Formula & System & Method & Remark & Result \\
\hline
Mo(110) with 0.9 I per nm² on its terrace & etch step *MoI2 + *I → MoI3(g) (the Mo is an adatom, and takes I from the terrace), 1.12 nm² cell & r²SCAN+rVV10 & not checked against measurements; the open-shell product is less sure & reaction energy (to the separated products) 7.63 eV; desorption energy of the gaseous product 7.30 eV \\
the reaction NbCl4* → NbCl3* + Cl* on Si-terminated NbSi2(10-12) & - & RPBE//rev-vdW-DF2 & this method puts whole depositions too far uphill; the surface itself rearranges & reaction energy (each species adsorbed separately) -0.77 eV \\
reaction Cu(cyclo[CCH2CH2CHCHCH2CH2CH])* → Cu* + cyclo[CCH2CH2CHCHCH2CH2CH]* on Al-terminated θ-CuAl2(001) & - & optB88-vdW//rev-vdW-DF2 & this method puts whole depositions too far uphill; the surface itself rearranges & reaction energy (each species adsorbed separately) -0.10 eV \\
SiCl2N(CH3)2* → SiClN(CH3)2* + Cl* on the Si-terminated TaSi2(10-12) surface & - & r²SCAN+rVV10//rev-vdW-DF2 & not checked against measurements & reaction energy (each species adsorbed separately) -0.24 eV \\
the reaction SiHOH* → SiOH* + H* on Si-terminated Mo5Si3(110) & - & r²SCAN+rVV10//rev-vdW-DF2 & not checked against measurements & reaction energy (each species adsorbed separately) -0.35 eV \\
surface reaction CH3CNHCH3* → CH3CNHCH2* + H* on the Ni-terminated δ-Ni2Si(100) surface (axes b < a < c) & - & r²SCAN+rVV10//rev-vdW-DF2 & not checked against measurements & reaction energy (each species adsorbed separately) 0.15 eV \\
the reaction AlClF* → AlF* + Cl* on Al/Ni-terminated NiAl(110) & - & rev-vdW-DF2 & this method puts whole depositions too far uphill & reaction energy (each species adsorbed separately) 0.56 eV \\
the reaction CH3CH2CH2* → CH3CHCH2* + H* on Si-terminated C49-TiSi2(021) (axes a < c < b) & - & r²SCAN+rVV10//rev-vdW-DF2 & not checked against measurements & reaction energy (each species adsorbed separately) 0.28 eV \\
Si(001)-(2×1):H & reaction SnCl4(g) + H* → SnCl3* + HCl(g) (exchange with a surface group; the two bonds swap partners) at a surface Si atom, 2.36 nm² surface cell & r²SCAN+rVV10 & not checked against measurements; other bonds change too & reaction energy (from the separated reactants to the separated products) -0.31 eV; reaction energy (from the separated reactants to the adsorbed products, before desorption) -0.58 eV; desorption energy of the gaseous product 0.27 eV \\
reaction Ru(PhEt)(chd)* → Ru(cyclo[C(CH2CH2)CHCHCHCHCH])(chd)* + H* on Ru(10-15) & PhEt: ethylbenzene, chd: 1,3-cyclohexadiene & rev-vdW-DF2 & this method puts whole depositions too far uphill; a bond is so stretched that an adsorbate may be little more than its pieces & reaction energy (each species adsorbed separately) 0.10 eV \\
Cu (111), bare & reaction Mo(MeCp)(CO)2(NO) → Mo(MeCp)(CO)2* + NO* (Mo(MeCp)(CO)2(NO) = dicarbonyl(methylcyclopentadienyl)(nitrosyl)molybdenum), 0.88 nm² supercell & optB88-vdW//r²SCAN+rVV10 & not checked against measurements; a structure isn't fully relaxed & reaction energy (from the separated reactants to the adsorbed products) -0.76 eV \\
amorphous Al2O3 with 7.2 OH per nm² & reaction [C6H6N]* + Mo(C6H6)2 → [C6H6N]Mo(C6H6)* + C6H6 at a full inhibitor layer of aniline (bound by aniline + OH* → C6H6N* + H2O; 4.5 per nm²), less one molecule per cell,, 1.11 nm² cell & optB88-vdW//r²SCAN+rVV10 & not checked against measurements; a structure isn't fully relaxed; one patch of a glass that a learned potential made; the slab has a lower form & reaction energy (from the separated reactants to the separated products) 0.98 eV \\
amorphous SiBCN containing 8 atomic percent hydrogen (modeled as Si28B24N54C8H10) & reaction B-N + HF → B-F + H-N of one molecule with one B-N bond, minimum from a search over such bonds & rev-vdW-DF2 on r²SCAN+rVV10 geometries & the same calculation in r2SCAN+rVV10 missed its lab check on reaction energies; the glass is a bond-switching model; this glass's gap and easiest reactions may be those of defects; the attacked bond doesn't fully break & reaction energy (from the free gas and the empty glass, negative if favourable) -2.54 eV \\
reaction dmap* → CH3N(CH3)CHCH(CH3)O* + H* on Si-terminated NiSi2(111) & dmap: 1-dimethylamino-2-propoxide & optB88-vdW//rev-vdW-DF2 & not checked against measurements & reaction energy (each species adsorbed separately) 0.56 eV \\
surface reaction Rh(acac)2(ads) + H(ads) → Rh(acac)(ads) + Hacac(ads) on Rh(211) & Hacac: acetylacetone (enol), acac: acetylacetonate & RPBE//rev-vdW-DF2 & this method puts whole depositions too far uphill & reaction energy (each species adsorbed separately) -0.33 eV \\
amorphous SiO2 with 4.1 Si-CH3 per nm² & etch step (*O)3Si(CH3) + HF(g) + NH3(g) → (*O)3SiF + CH4(g) + NH3(g) (HF replacing CH3, with NH3 as the proton's relay), at the Si that starts bonded to O at 1.61, O at 1.64, O at 1.66 and C at 1.84 Å, whose 1.84 Å bond breaks, 1.45 nm² cell & RPBE//r²SCAN+rVV10 & not checked against measurements; may include the release of crowding strain; one patch of a glass that a learned potential made; one site of one small amorphous model & reaction energy (from the separated reactants to the separated products) -1.69 eV; reaction energy (from the separated reactants to the adsorbed products, before desorption) -1.62 eV; desorption energy of both gaseous products -0.06 eV \\
conversion of ScBr3* + Al* to ScBr2* + AlBr* over Al3Sc(111) with a mixed Al–Sc termination & - & optB88-vdW//rev-vdW-DF2 & this method puts whole depositions too far uphill & reaction energy (each species adsorbed separately) 0.86 eV \\
Ir(111) with its terrace covered by 3.9 Cl per nm² & etch step *IrCl3 + *Cl → IrCl4(g) (the Ir is an adatom, and takes Cl from the terrace), 1.02 nm² surface cell & rev-vdW-DF2//r²SCAN+rVV10 & not checked against measurements & reaction energy (to the adsorbed products, before desorption) 0.31 eV; reaction energy (to the adsorbed product in its lowest form found) -0.11 eV \\
*CH3NCH2 → *CH2NCH2 + *H on the Ni/Si-terminated NiSi(111) facet & - & rev-vdW-DF2 & not checked against measurements & reaction energy (each species adsorbed separately) -0.09 eV \\
TiN(100) (clean surface) & reaction [Cl]* + Ru(EtCp)2 → EtCp* + [Cl]Ru(EtCp) (Ru(EtCp)2 = bis(ethylcyclopentadienyl)ruthenium) at a full inhibitor layer of dichlorodimethylsilane (bound by SiMe2Cl2 → SiC2H6Cl* + Cl*; 1.7 per nm²), 1.78 nm² supercell & r²SCAN+rVV10 & not checked against measurements & reaction energy (from the separated reactants to the separated products) 3.15 eV \\
Mo(NH)(PF3)2* dissociation to MoN(PF3)2* and H* on the Mo/N termination of β-Mo2N(001) & - & rev-vdW-DF2 & this method puts whole depositions too far uphill & reaction energy (each species adsorbed separately) 0.25 eV \\
MoSi2(110) surface step H2O(a) → OH(a) + H(a) (tetragonal phase, Mo/Si-terminated) & - & r²SCAN+rVV10//rev-vdW-DF2 & not checked against measurements & reaction energy (each species adsorbed separately) -0.34 eV \\
the reaction CH3O* → HCHO* + H* on Si-terminated ZrSi2(021) (axes c < a < b) & - & r²SCAN+rVV10//rev-vdW-DF2 & not checked against measurements & reaction energy (each species adsorbed separately) 0.40 eV \\
a-TiO2 (4.1 OH/nm²) & reaction O-[C3H9Si]* + Ti(NMe2)4 → O-Ti(NMe2)3* + [C3H9Si]NMe2 (Ti(NMe2)4 = tetrakis(dimethylamido)titanium) at a full inhibitor layer of (dimethylamino)trimethylsilane (bound by SiMe3(NMe2) + H* → SiC3H9* + C2H7N; 3.4 per nm²), 1.46 nm² supercell & rev-vdW-DF2//r²SCAN+rVV10 & not checked against measurements; one patch of a glass that a learned potential made & reaction energy (from the separated reactants to the adsorbed products) 0.66 eV \\
surface reaction AlH(N(CH3)3)(ads) → AlH(ads) + N(CH3)3(ads) on RuAl(100) with Al termination & - & optB88-vdW//rev-vdW-DF2 & this method puts whole depositions too far uphill & reaction energy (each species adsorbed separately) -0.36 eV \\
amorphous Si3N4 with 4.3 NH2 and 4.3 NH per nm² & etch step (*N)3Si(NH2) + HF(g) + HF(g) → (*N)2SiF(NH2) + *NH + HF(g) (HF breaking the Si-N back bond, with a second HF as the proton's relay), at a site where one Si atom starts bonded to N at 1.73, N at 1.73, N at 1.79, N at 1.79 Å, 1.16 nm² cell & rev-vdW-DF2//r²SCAN+rVV10 & not checked against measurements; its edge-sharing tetrahedra may be unusually reactive; one patch of a glass that a learned potential made; one site of one small amorphous model; the surface is metastable, as it has a lower form & reaction energy (from the separated reactants to the separated products) -1.79 eV; reaction energy (from the separated reactants to the adsorbed products, before desorption) -2.56 eV; desorption energy of the gaseous product 0.77 eV \\
a-Ta2O5 (4.7 OH/nm²) & reaction Hf(NMe2)4 → HfC8H24N4(H2)* (in which the surface's O-H bond parts, with what it took from the surface in brackets; Hf(NMe2)4 = tetrakis(dimethylamido)hafnium) at a full inhibitor layer of trimethoxy(propyl)silane (bound by Si(nPr)(OMe)3 + H* → SiC5H13O2* + CH4O; 1.6 per nm²), 1.27 nm² supercell & rev-vdW-DF2//r²SCAN+rVV10 & not checked against measurements; one patch of a glass that a learned potential made; the slab has a lower form & reaction energy (from the separated reactants to the adsorbed products) -0.69 eV \\
CH3C(CH3)O* → CH3CCH3* + O* step on the Al-terminated γ-TiAl(110) slab & - & RPBE//rev-vdW-DF2 & not checked against measurements & reaction energy (each species adsorbed separately) -0.92 eV \\
reaction of adsorbed HI with adsorbed Br to form adsorbed HBr and adsorbed I on tungsten (110) & - & optB88-vdW//rev-vdW-DF2 & not checked against measurements & reaction energy (each species adsorbed separately) 0.07 eV \\
*CH3CH → *CH3C + *H on the Co/Si-terminated CoSi2(110) facet & - & optB88-vdW//rev-vdW-DF2 & not checked against measurements & reaction energy (each species adsorbed separately) 0.47 eV \\
organosilicate glass (SiCOH) with one methyl group to three Si (modelled as Si30C10O55H30) & reaction Si-CH3 + H2 → Si-H + CH4 of one molecule with one Si-CH3 bond, at one 1.84 Å bond picked for a low transition state, with the attacked Si bonded to 3 O and 1 C, and the leaving C to 3 H and 1 Si at angles of 109°, 110° and 115° to the bond & rev-vdW-DF2 on r²SCAN+rVV10 geometries & the same calculation in r2SCAN+rVV10 missed its lab check on reaction energies; the glass is a bond-switching model & reaction energy (from the free gas and the empty glass, with the by-product removed to the gas, negative if favourable) -0.10 eV \\
pristine SrO-terminated (001) facet of SrTiO3 in its tetragonal phase & etch step *OH + *OH → *O + H2O(g) (H2O forming from OH and a neighbouring OH; once the site has reacted with 2 HF), 1.21 nm² surface cell & HSE06-D3(BJ)//r²SCAN+rVV10 & not checked against measurements; other bonds change too; the initial surface may have a lower form & reaction energy (to the separated products, at the best site found) 1.87 eV \\